{"formula": "Si: silicon with 4 C added, structure 65c8a6", "xc": "PBEsol", "energy change from the start [eV]": -6.32}
{"formula": "HfO2: monoclinic HfO2 with 1 N and 1 H added, structure 05db5f", "xc": "r²SCAN", "energy change from the start [eV]": -1.37}
{"formula": "Al2O3: the α-Al2O3(0001) surface with 2 F, 2 O and 2 H added, structure c6c3c1", "xc": "r²SCAN", "energy change from the start [eV]": -1.00}
{"formula": "SiO2: α-quartz with 1 C and 3 N added, and 2 O removed, structure a17766", "xc": "PBEsol", "energy change from the start [eV]": -2.56}
{"formula": "SiC: 4H-SiC with 2 C and 1 O added, and 1 Si removed, in charge state −1, structure c80c43", "xc": "PBEsol", "energy change from the start [eV]": -15.18}
{"formula": "TiN: the TiN(001) surface with 1 O, 1 Si, 2 Ti and 2 H added, and 1 N removed, structure 3f0317", "xc": "PBEsol", "energy change from the start [eV]": -2.57}
{"formula": "MoS2: monolayer MoS2 with 4 O added, structure 8405b5", "xc": "PBEsol", "energy change from the start [eV]": -5.27}
{"formula": "GaN: GaN with 1 Al and 2 H added, and 1 Ga removed, in charge state +2, structure c8a7fa", "xc": "r²SCAN", "energy change from the start [eV]": -0.33}